Relaxed structures from a DFT study of Mo(N(CH3)2)4 adsorbed on Mo(321) precovered with 5.4 CH3 per nm²

They can include metastable forms and reference structures, such as a clean host or a free molecule. Learned potentials proposed many of the starting structures, and made any amorphous part.

A slab (C17H51Mo100N4), relaxed in rev-vdW-DF2 with the first 45 atoms held:
172
Lattice="13.6343 0 0 -5.9991 12.2436 0 0 0 27.5" pbc="T T F"
Mo 0 0 6
Mo 2.363 1.36 6
Mo 4.727 2.721 6
Mo 7.09 4.081 6
Mo 9.453 5.442 6
Mo -1.818 6.802 6
Mo 0.545 8.162 6
Mo 2.909 9.523 6
Mo 5.272 10.883 6
Mo 9.271 0.291 6.841
Mo 11.635 1.652 6.841
Mo 0.364 3.012 6.841
Mo 2.727 4.373 6.841
Mo 5.09 5.733 6.841
Mo 7.453 7.093 6.841
Mo -3.818 8.454 6.841
Mo -1.454 9.814 6.841
Mo 0.909 11.175 6.841
Mo 4.908 0.583 7.683
Mo 7.272 1.943 7.683
Mo 9.635 3.304 7.683
Mo -1.636 4.664 7.683
Mo 0.727 6.025 7.683
Mo 3.09 7.385 7.683
Mo 5.454 8.745 7.683
Mo 7.817 10.106 7.683
Mo -3.454 11.466 7.683
Mo 0.545 0.875 8.525
Mo 2.909 2.235 8.525
Mo 5.272 3.595 8.525
Mo 7.635 4.956 8.525
Mo 9.998 6.316 8.525
Mo -1.272 7.677 8.525
Mo 1.091 9.037 8.525
Mo 3.454 10.397 8.525
Mo 5.817 11.758 8.525
Mo 9.817 1.166 9.366
Mo 12.18 2.526 9.366
Mo 0.909 3.887 9.366
Mo 3.272 5.247 9.366
Mo 5.636 6.608 9.366
Mo 7.999 7.968 9.366
Mo -3.272 9.328 9.366
Mo -0.909 10.689 9.366
Mo 1.454 12.049 9.366
Mo 3.092 0.111 10.213
Mo 5.431 1.493 10.219
Mo 7.816 2.834 10.191
Mo 10.184 4.195 10.233
Mo -1.084 5.548 10.248
Mo 1.278 6.912 10.22
Mo 3.632 8.266 10.218
Mo 6.009 9.63 10.213
Mo -5.289 10.994 10.214
Mo 12.381 0.413 11.05
Mo 1.113 1.77 11.04
Mo 3.455 3.142 11.065
Mo 5.82 4.497 11.087
Mo 8.212 5.853 11.066
Mo -3.057 7.214 11.06
Mo -0.704 8.58 11.066
Mo 1.664 9.932 11.058
Mo 4.025 11.298 11.056
Mo 7.977 0.728 11.84
Mo 10.366 2.064 11.912
Mo -0.885 3.41 11.878
Mo 1.482 4.781 11.918
Mo 3.804 6.119 11.891
Mo 6.18 7.505 11.868
Mo 8.558 8.847 11.881
Mo -2.742 10.23 11.862
Mo -0.362 11.588 11.891
Mo 5.967 2.332 12.722
Mo 4.259 9.1 12.735
Mo -4.656 11.845 12.728
Mo 3.64 0.963 12.771
Mo 8.363 3.704 12.788
Mo 10.813 5.045 12.839
Mo -0.442 6.383 12.757
Mo 1.85 7.821 12.819
Mo 6.596 10.459 12.82
Mo 12.892 1.194 13.449
Mo 8.697 6.773 13.425
Mo -0.275 9.467 13.448
Mo 4.446 12.125 13.439
Mo 1.615 2.646 13.538
Mo 6.323 5.346 13.483
Mo -2.545 8.058 13.485
Mo 2.18 10.809 13.462
Mo 3.941 3.979 13.756
Mo 6.171 0.177 14.264
Mo 8.439 1.559 14.285
Mo 10.894 2.739 14.271
Mo 4.469 7.024 14.303
Mo -2.206 11.062 14.338
Mo -0.309 3.991 14.399
Mo 2.084 5.705 14.443
Mo 6.78 8.315 14.365
Mo -4.498 9.664 14.359
C 10.338 6.312 14.921
C 1.444 9.139 14.884
C 6.112 11.721 14.905
C 7.775 3.962 14.96
H 10.864 5.298 14.986
H 1.956 8.141 15.032
H 6.668 10.75 15.03
H 6.852 4.56 15.269
H 12.796 0.227 15.383
H -2.56 7.026 15.399
H 2.141 9.885 15.381
H 7.462 3.007 15.5
H 0.536 9.101 15.531
H 8.58 4.398 15.57
H 9.489 6.248 15.634
H 5.217 11.633 15.569
H 5.522 1.976 15.753
H 3.812 1.527 15.901
N 4.173 3.609 15.954
H -0.511 6.323 16.017
H 4.103 8.393 16.046
C -3.782 11.12 16.033
H -4.887 11.248 16.043
H -3.424 12.171 16.006
C 5.217 8.306 16.089
C 9.831 1.97 16.158
Mo 1.98 3.917 16.163
C 8.216 8.61 16.22
C -0.763 11.423 16.166
H 8.974 1.251 16.348
C 4.561 2.236 16.272
H 5.518 9.356 16.254
H 0.349 11.478 16.314
H 0.762 1.475 16.417
H 5.009 5.504 16.447
H 7.754 7.605 16.355
H 9.287 8.436 16.448
H -1.003 10.371 16.42
N -0.184 3.38 16.466
N 1.533 6.052 16.507
H 10.683 1.43 16.604
H 9.6 2.848 16.789
C 4.955 4.482 16.849
C 0.209 6.621 16.79
H 0.27 7.722 16.776
H 12.669 1.437 16.858
H -1.611 4.919 16.933
H -1.214 12.061 16.941
C -0.029 2.011 16.969
H 5.99 4.114 16.958
H 5.474 7.737 16.999
H 7.806 9.272 17
H -3.481 10.66 16.988
H 2.467 7.848 17.131
H 3.483 6.389 17.299
H 4.734 2.095 17.351
C -1.182 4.008 17.36
C 2.468 6.775 17.388
H 11.621 3.306 17.529
H -0.163 6.341 17.791
H 2.776 1.621 17.939
H 4.497 4.505 17.855
H 0.222 2.027 18.043
N 2.148 3.637 18.224
H -0.745 4.245 18.344
H 2.167 6.709 18.446
C 2.645 2.369 18.733
H 1.067 5.274 19.019
H 3.616 2.475 19.264
C 1.651 4.408 19.343
H 1.937 1.928 19.466
H 0.995 3.794 19.997
H 2.474 4.777 19.994

A slab (C9H27Mo99), relaxed in rev-vdW-DF2 with the first 45 atoms held:
135
Lattice="13.6343 0 0 -5.9991 12.2436 0 0 0 27.5" pbc="T T F"
Mo 0 0 6
Mo 2.363 1.36 6
Mo 4.727 2.721 6
Mo 7.09 4.081 6
Mo 9.453 5.442 6
Mo -1.818 6.802 6
Mo 0.545 8.162 6
Mo 2.909 9.523 6
Mo 5.272 10.883 6
Mo 9.271 0.291 6.841
Mo 11.635 1.652 6.841
Mo 0.364 3.012 6.841
Mo 2.727 4.373 6.841
Mo 5.09 5.733 6.841
Mo 7.453 7.093 6.841
Mo -3.818 8.454 6.841
Mo -1.454 9.814 6.841
Mo 0.909 11.175 6.841
Mo 4.908 0.583 7.683
Mo 7.272 1.943 7.683
Mo 9.635 3.304 7.683
Mo -1.636 4.664 7.683
Mo 0.727 6.025 7.683
Mo 3.09 7.385 7.683
Mo 5.454 8.745 7.683
Mo 7.817 10.106 7.683
Mo -3.454 11.466 7.683
Mo 0.545 0.875 8.525
Mo 2.909 2.235 8.525
Mo 5.272 3.595 8.525
Mo 7.635 4.956 8.525
Mo 9.998 6.316 8.525
Mo -1.272 7.677 8.525
Mo 1.091 9.037 8.525
Mo 3.454 10.397 8.525
Mo 5.817 11.758 8.525
Mo 9.817 1.166 9.366
Mo 12.18 2.526 9.366
Mo 0.909 3.887 9.366
Mo 3.272 5.247 9.366
Mo 5.636 6.608 9.366
Mo 7.999 7.968 9.366
Mo -3.272 9.328 9.366
Mo -0.909 10.689 9.366
Mo 1.454 12.049 9.366
Mo 3.095 0.103 10.206
Mo 5.45 1.48 10.21
Mo 7.829 2.832 10.2
Mo 10.177 4.194 10.241
Mo -1.098 5.557 10.233
Mo 1.273 6.917 10.226
Mo 3.627 8.276 10.228
Mo 6.006 9.634 10.224
Mo -5.29 10.996 10.218
Mo 3.475 3.127 11.045
Mo 12.375 0.419 11.062
Mo 1.108 1.775 11.059
Mo 5.856 4.5 11.059
Mo 8.208 5.861 11.079
Mo -3.067 7.226 11.069
Mo -0.703 8.581 11.08
Mo 1.66 9.941 11.074
Mo 4.021 11.299 11.072
Mo 3.827 6.12 11.848
Mo 7.99 0.729 11.86
Mo 10.37 2.07 11.928
Mo -0.879 3.443 11.896
Mo 1.487 4.793 11.895
Mo 6.17 7.511 11.884
Mo 8.543 8.858 11.897
Mo -2.742 10.231 11.876
Mo -0.354 11.576 11.905
Mo 6.004 2.305 12.721
Mo 4.238 9.1 12.747
Mo -4.671 11.83 12.736
Mo 3.647 0.944 12.771
Mo 8.36 3.709 12.827
Mo 10.761 5.07 12.841
Mo -0.484 6.397 12.759
Mo 1.853 7.774 12.84
Mo 6.575 10.471 12.847
Mo 8.671 6.79 13.447
Mo 12.904 1.202 13.505
Mo 1.585 2.581 13.461
Mo 3.966 3.941 13.451
Mo 6.298 5.31 13.499
Mo -2.557 8.078 13.5
Mo -0.269 9.456 13.477
Mo 2.176 10.786 13.499
Mo 4.446 12.138 13.467
Mo -0.309 4.18 14.227
Mo 2.095 5.541 14.237
Mo 6.184 0.184 14.263
Mo 8.477 1.59 14.318
Mo 10.964 2.807 14.279
Mo 4.419 6.944 14.303
Mo 6.728 8.294 14.384
Mo -4.523 9.691 14.369
Mo -2.212 11.107 14.354
C 10.325 6.338 14.94
C 7.678 3.943 15.018
H 10.844 5.329 15.04
C 1.399 9.072 14.959
C 6.099 11.777 14.984
H 1.909 8.074 15.096
H 6.636 10.809 15.143
H 6.703 4.465 15.33
H -2.57 7.05 15.419
H 2.101 9.812 15.448
H 12.752 0.308 15.487
H 7.396 2.962 15.53
H 8.455 4.41 15.64
H 9.463 6.29 15.641
H 0.499 9.019 15.621
H 5.173 11.71 15.609
C -3.809 11.181 16.015
H -4.912 11.316 16.004
H -3.452 12.235 15.988
C 9.94 2.1 16.169
H 4.021 8.043 16.197
C 5.145 8.046 16.155
C 8.151 8.667 16.223
C -0.817 11.703 16.182
H 9.124 1.361 16.419
H 7.729 7.648 16.38
H 5.393 9.092 16.409
H 0.287 11.702 16.389
H 9.229 8.53 16.455
H 10.846 1.624 16.588
H -1.145 10.719 16.571
H 4.738 0.248 16.81
H 9.713 3 16.767
H 5.487 7.394 16.974
H 7.723 9.327 16.994
H -3.53 10.732 16.981
